Calculated properties

Calculations on Co2WSi3 in P-4m2 (+1.6% biaxial strain in the (001) plane) with DFT-PBEsol yield a mean atomic volume of 13.6 Å3/atom.
When GaP (cubic, F-43m) is measured, the bulk modulus is 89 GPa. With PET-MAD-S 1.6 (machine-learned potential), we obtain for rock-salt GaP in Fm-3m a B_0 of 98 GPa.
With PBEsol+DMFT, we obtain for Mg4Mn3S6Se in R3m a largest paramagnetic-state d-shell local moment at long times of 4.812 Bohr magnetons and a largest instantaneous d-shell magnetic moment of 4.831 Bohr magnetons.
Experimentally, unstrained SiO2 (coesite, C2/c) has a refractive index of 1.59 (mean of principal indices). Calculations on coesite (SiO₂) (under biaxial strain of -1% in the (100) plane) with GW (G0W0 from r²SCAN) yield a strong-absorption edge at α = 10 × 10⁴ cm⁻¹ of 10.71 eV, a reflectance at 589 nm of 4.154 %, a refractive index at 589 nm of 1.512, an extinction coefficient at 589 nm of 0.000, a refractive index at 193 nm of 1.582 and an extinction coefficient at 193 nm of 0.000.
With MS2, we obtain for orthorhombic HfSn₂GeO₈ in Cmmm an average electron effective mass of 0.27 m0.
Calculations on cubic ZrRuCoAl in F4̄3m with DFT-PBEsol yield a density ρ of 8.076 g cm⁻³, an average nearest-neighbor distance ⟨d_NN⟩ of 2.648 Å, a unit cell dimension a of 6.116 Å and a Co-site bond length averaged over the 8 nearest neighbours of 2.648 Å.
With HSE06+D3(BJ), we obtain for trigonal VPt₃Se₆Te₂ in P3m1 (uniaxial strain ∥ [112̄0]: +2%) a maximum local spin moment of 1.935 Bohr magnetons.
In experiments on SiC (3C), the band gap is 2.3 eV (indirect; same value listed for 0 K and room temperature). With DFT-HSE06, we obtain for 21H-SiC a calculated band-gap energy of 2.50 eV.
Calculations on Nb4Al in Fmmm with r²SCAN+rVV10 yield a mean density of states in a window of roughly ±0.2 eV centred on E_F of 0.904 states/eV per atom.
With DFT-PBEsol, we obtain for tetragonal LiCu₂AgZrSe₄ in P4̄2m a mean atomic volume of 22.4 Å3/atom.
With DFT-PBEsol, we obtain for Pb2Mg3SnS6 in P3m1 a density ρ of 5.216 g cm⁻³, an average nearest-neighbor distance ⟨d_NN⟩ of 2.740 Å, a unit cell dimension a of 3.878 Å and a Mg-site bond length averaged over the 6 nearest neighbours of 2.656 Å.
With DFT-PBEsol, we obtain for cubic TiFeCo₄ in F4̄3m (remark: doubtful) a mean atomic volume of 11.5 Å3/atom.
Calculations on Fe5Co2Ni in Cmm2 (+1% uniaxial strain along [100]) with DFT-r2SCAN yield a mean density of states in a window of roughly ±0.2 eV centred on E_F of 0.658 states/eV per atom, a spin polarization around the Fermi energy of -60.10 % and a maximum local spin moment of 2.732 Bohr magnetons.
Calculations on Zr2Ir2Cu in C2/c (on the lattice of Zr2Co2Cu) with DFT-PBEsol yield a calculated band-gap energy of 0.00 eV.
With SOGGA, we obtain for orthorhombic CN₂OS₂ in P2₁2₁2₁ (remark: doubtful) a hole effective mass m_h* harmonically averaged over directions of 6.787 m0.
With DFT-r2SCAN, we obtain for rhombohedral Au₂AgSn₄ in R3̄m a mean density of states in a window of roughly ±0.2 eV centred on E_F of 0.385 states/eV per atom.
Calculations on orthorhombic Fe₃Co in Immm with MACE-MPA-0 (machine-learned potential) yield a formation energy per atom of -0.03 eV/atom.
Calculations on rhombohedral Ir₃Sn₄ in R3̄m with MACE-MPA-0 (machine-learned potential) yield a formation energy per atom of -0.23 eV/atom.
With DFT-r2SCAN, we obtain for GdSbSO2 in Cm a net spin moment of 1.40 Bohr magnetons per atom.
Calculations on tetragonal Be₂Cd₃SSe₄ in I4̄m2 (under biaxial strain of +3% in the (001) plane) with mBJ yield a hole effective mass m_h* harmonically averaged over directions of 0.529 m0.
With HISS, we obtain for Ti4CoCu8Al3 in P4/mmm (-0.8% biaxial strain in the (001) plane) (remark: doubtful: the cells may be in different spin or electronic states, so their differences needn't come from the stated change) a mean density of states in a window of roughly ±0.4 eV centred on E_F of 0.348 states/eV per atom, a spin polarization around the Fermi energy of 8.85 % and a maximum local spin moment of 2.163 Bohr magnetons.
With MACE-MPA-0 (machine-learned potential), we obtain for hexagonal RbSrSb in P6₃/mmc a formation energy per atom of -0.72 eV/atom.
With SCAN+rVV10, we obtain for La₂Zr₂O₇ pyrochlore a calculated band-gap energy of 4.54 eV.
Calculations on rhombohedral Ce₂Rh₃Al in R3̄m with DFT-r2SCAN (remark: doubtful: a missing or small moment may come from starting with too little spin, or none) yield a mean atomic volume of 17.9 Å3/atom.